crystal; symmetry; functional; result
IrRh₂Y; #166; r2SCAN meta-GGA; "interband ε2 (0.5 eV) 103; interband ε2 (0.75 eV) 77; interband ε2 (1 eV) 56; interband ε2 (1.25 eV) 49; interband ε2 (1.5 eV) 47; interband ε2 (2 eV) 25"
Y2Pt4Ge3Si; P-4m2; r2SCAN meta-GGA; "interband ε2 (3 eV) 11; interband ε2 (5 eV) 7.9"
Pt₂LaSrAs₂; #164; r2SCAN meta-GGA; "interband ε2 (3 eV) 9.0; interband ε2 (5 eV) 6.4"
Ga₄AgPt₃Ca₂; #115; r2SCAN meta-GGA; "interband ε2 (3 eV) 5.4; interband ε2 (5 eV) 6.2"
MgSb; #62; r²SCAN+rVV10; "interband ε2 (3 eV) 7.1; interband ε2 (5 eV) 8.5"
Mn₇SrO₁₂; #204; r²SCAN+U; "interband ε2 (3 eV) 1.9; interband ε2 (5 eV) 6.7"
PrTiGe; P4/nmm; r2SCAN meta-GGA; "interband ε2 (3 eV) 11; interband ε2 (5 eV) 9.1"
GaPt₂Ge; #11; r2SCAN meta-GGA; "interband ε2 (3 eV) 16; interband ε2 (5 eV) 9.6"
ReInBa₂O₆; #225; r2SCAN meta-GGA; "interband ε2 (3 eV) 0.18; interband ε2 (5 eV) 3.5"
GdPdSn; Pnma; r2SCAN meta-GGA; "interband ε2 (0.5 eV) 43; interband ε2 (0.75 eV) 24; interband ε2 (1 eV) 19; interband ε2 (1.25 eV) 20; interband ε2 (1.5 eV) 19; interband ε2 (2 eV) 14"
MgRu2Zn; P4mm; r2SCAN meta-GGA; "interband ε2 (0.5 eV) 16; interband ε2 (0.75 eV) 17; interband ε2 (1 eV) 23; interband ε2 (1.25 eV) 31; interband ε2 (1.5 eV) 35; interband ε2 (2 eV) 53"
Ta5VSb2; P-4m2; r2SCAN meta-GGA; "interband ε2 (3 eV) 21; interband ε2 (5 eV) 13"
InFe₃Sr₄O₁₂; #229; r²SCAN+U; "interband ε2 (0.5 eV) 12; interband ε2 (0.75 eV) 4.0; interband ε2 (1 eV) 3.0; interband ε2 (1.25 eV) 3.6; interband ε2 (1.5 eV) 4.3; interband ε2 (2 eV) 2.7"
Cr2Te3; P-31c; r2SCAN meta-GGA; "interband ε2 (0.5 eV) 28; interband ε2 (0.75 eV) 19; interband ε2 (1 eV) 16; interband ε2 (1.25 eV) 13; interband ε2 (1.5 eV) 11; interband ε2 (2 eV) 10"
Ga₄Zn₇La₃; #12; r2SCAN meta-GGA; "interband ε2 (0.5 eV) 61; interband ε2 (0.75 eV) 47; interband ε2 (1 eV) 46; interband ε2 (1.25 eV) 45; interband ε2 (1.5 eV) 38; interband ε2 (2 eV) 28"
Al₃Ga₄; #176; r2SCAN meta-GGA; "interband ε2 (3 eV) 9.0; interband ε2 (5 eV) 2.2"
Al₁₂PdY₄; #229; r2SCAN meta-GGA; "interband ε2 (3 eV) 19; interband ε2 (5 eV) 8.2"
Rh₃LaP; #107; r2SCAN meta-GGA; "interband ε2 (3 eV) 16; interband ε2 (5 eV) 6.6"
CuRhCoNb; #216; r2SCAN meta-GGA; "interband ε2 (3 eV) 26; interband ε2 (5 eV) 9.7"
CaPd4As2; P42/mnm; r2SCAN meta-GGA; "interband ε2 (3 eV) 7.9; interband ε2 (5 eV) 5.4"
In₂Pd₂Ba; #139; r2SCAN meta-GGA; "interband ε2 (0.5 eV) 42; interband ε2 (0.75 eV) 45; interband ε2 (1 eV) 32; interband ε2 (1.25 eV) 23; interband ε2 (1.5 eV) 20; interband ε2 (2 eV) 7.4"
HfPdAu6; C2/m; r2SCAN meta-GGA; "interband ε2 (3 eV) 16; interband ε2 (5 eV) 7.4"
CaAu4In5; C2/m; r2SCAN meta-GGA; "interband ε2 (0.5 eV) 79; interband ε2 (0.75 eV) 75; interband ε2 (1 eV) 64; interband ε2 (1.25 eV) 44; interband ε2 (1.5 eV) 36; interband ε2 (2 eV) 22"
CrTi; #194; r2SCAN meta-GGA; "interband ε2 (3 eV) 21; interband ε2 (5 eV) 8.5"
Ga₄Y₃; #63; r2SCAN meta-GGA; "interband ε2 (0.5 eV) 95; interband ε2 (0.75 eV) 59; interband ε2 (1 eV) 30; interband ε2 (1.25 eV) 26; interband ε2 (1.5 eV) 18; interband ε2 (2 eV) 14"
Pd₂Rh₂Ni; #164; r2SCAN meta-GGA; "interband ε2 (0.5 eV) 127; interband ε2 (0.75 eV) 74; interband ε2 (1 eV) 55; interband ε2 (1.25 eV) 44; interband ε2 (1.5 eV) 40; interband ε2 (2 eV) 31"
ZnRuFeV; #216; r2SCAN meta-GGA; "interband ε2 (3 eV) 20; interband ε2 (5 eV) 8.7"
GaAu₂AgTe₄; #121; r²SCAN+rVV10; "interband ε2 (0.5 eV) 24; interband ε2 (0.75 eV) 20; interband ε2 (1 eV) 17; interband ε2 (1.25 eV) 6.8; interband ε2 (1.5 eV) 3.8; interband ε2 (2 eV) 2.3"
AuAg₆; #166; r2SCAN meta-GGA; "interband ε2 (0.5 eV) 57; interband ε2 (0.75 eV) 14; interband ε2 (1 eV) 5.5; interband ε2 (1.25 eV) 2.8; interband ε2 (1.5 eV) 1.6; interband ε2 (2 eV) 0.70"
ScYGe₂; #26; r2SCAN meta-GGA; "interband ε2 (3 eV) 17; interband ε2 (5 eV) 10"
In₃AgBa; #107; r2SCAN meta-GGA; "interband ε2 (3 eV) 12; interband ε2 (5 eV) 3.7"
C₁₀H₁₀AuN₂O₂S₈; #14; r²SCAN+rVV10; "interband ε2 (0.5 eV) 8.1; interband ε2 (0.75 eV) 0.33; interband ε2 (1 eV) 1.8; interband ε2 (1.25 eV) 0.66; interband ε2 (1.5 eV) 0.63; interband ε2 (2 eV) 4.2"